Within hybrid DFT (HSE06), an oxygen-site vacancy in A-type lanthanum sesquioxide (charge -2, spin 1, on the O site with 4 La at a mean 2.39 Å, about C3v symmetry, nucleus: O with 4 La at 2.35 to 2.48 Å, 8.49 Å from the atom with the most spin) is found to have an isotropic ¹⁷O hyperfine coupling a of 2.42 MHz, an axial ¹⁷O hyperfine coupling b (A∥ = a + 2b) of 0.17 MHz, a quadrupole coupling eQVzz/h of ¹⁷O of -0.54 MHz, a field-gradient asymmetry η of 0.00, a net spin on the atom (in its Voronoi cell) of -0.003 electrons and a net s spin on the atom (in its PAW sphere) of -0.001 electrons.
NbOI2-type NbOFCl monolayer, Cl/F bridge-ordered, metals dimerized across Cl (uniform polarization reversal at fixed lattice) was studied in HSE06 on r2SCAN+rVV10 geometries (remark: not checked against measurements; not at this method's own saddle), where its switching barrier equals 24.79 meV per 8-atom cell.
Within PBEsol on r2SCAN geometries, Pt solute in niobium(III) nitride (NbN) (P-6m2) (rich limits set by the pure elements or spontaneous vacancies, ignoring other compounds) (remark: not checked against measurements) is found to have an equilibrium activation energy of diffusion as an interstitial, from its most stable site (Nb-rich) of 9.18 eV and an equilibrium activation energy of diffusion as an interstitial, from its most stable site (N-rich) of 11.85 eV.
Within DFT (r2SCAN), zinc monoselenide (ZnSe) (F-43m) (in shear on (111) along [1-10], other stresses relaxed) is found to have a volume change (at 42% shear strain) of -5.6 % and a volume change (at 45.5% shear strain) of -6.5 %.
gaseous Ti(O)H (name: hydridooxotitanium) was studied in PBE0-D3(BJ)//ωB97X-D3(BJ), where its adiabatic electron affinity equals 1.19 eV.
Within rev-vdW-DF2, the reaction Zr(CH3CH(CH2)CH3)CpCl2* → Zr(CH3C(CH2)CH3)CpCl2* + H* on Al-terminated D023-ZrAl3(110) (remark: this method missed its lab check; the barrier may be too low, as DFT didn't follow the whole path) is found to have an activation barrier from the adsorbed reactant of 0.49 eV.
Within DFT (r2SCAN), an O atom (bonded to 1 In and 2 Ga; 2.95 Å from the defect) at an O vacancy holding one H (charge -1; as H on metal; the missing O was bonded to 1 In, 1 Ga and 1 Zn; nearest metals Ga at 1.5 Å, In at 1.8 Å, Zn at 2.3 Å, In at 3.4 Å and Ga at 3.6 Å) in amorphous In-Ga-Zn oxide (In:Ga:Zn = 1:4:1) (remark: not checked against measurements; a learned potential made the glass; metals trap two of the electrons, and in HSE06 such forms are almost never as stable as charge +1; without the cell's charged background, about 0.2 eV higher per unit of positive charge; with the core hole its sign may differ) is found to have an initial-state O 1s binding-energy shift (relative to its element's mean in the defect-free film) of -0.22 eV and an initial-state O 1s binding-energy shift (relative to the same atom without the defect) of -0.25 eV.
Within DFT (r2SCAN), an In atom (bonded to 5 O; 3.20 Å from the defect) at an O vacancy with one H 2.6 Å away (charge +1; as H on metal; the missing O was bonded to 1 In and 3 Zn; the metals nearest to the vacant site are Zn at 2.4 Å, Zn at 2.6 Å, Zn at 2.7 Å, In at 2.9 Å and Zn at 3.1 Å) in non-crystalline In-Zn oxide of metal composition In:Zn = 1:5 (remark: such values missed their lab check, which had only other elements; a learned potential made the glass; includes a lasting rearrangement of the glass) is found to have a quadrupole coupling C_Q of ¹¹⁵In of -196 MHz and a field-gradient asymmetry η of 0.43.